Simulation summary

| Crystal | Symmetry | Functional | Result | measured |
|---|---|---|---|---|
| Cs6ZnTl6Ge6 | #148 | DFT-HSE06 | calculated minimum direct band gap 1.18 eV; calculated E_gap with SO coupling 1.08 eV | - |
| RaBa2SrCe3ThAs8 | #12 | DFT-HSE06 | calculated minimum direct band gap 0.89 eV | - |
| SiS2F12 | Pnnm | DFT-HSE06 | calculated minimum direct band gap 7.46 eV | - |
| AlIrSe3 | #148 | DFT-HSE06 | calculated minimum direct band gap 1.91 eV | - |
| LaNb3S6 | #182 | DFT-HSE06 | calculated minimum direct band gap 1.49 eV | - |
| SrZnBiH | P3m1 | DFT-HSE06 | calculated minimum direct band gap 1.07 eV; ρ 6.66 g/cm³; E_hull (compound itself excluded from the hull) -61 meV per atom | - |
| ordered Cd0.5Zn0.5GeAs2 | #82 | DFT-HSE06 | calculated minimum direct band gap 0.71 eV | - |
| B3 aluminium arsenide | - | DFT-HSE06 | calculated minimum direct band gap 2.93 eV | smallest direct gap = 3.03 eV (zinc blende, 300 K) |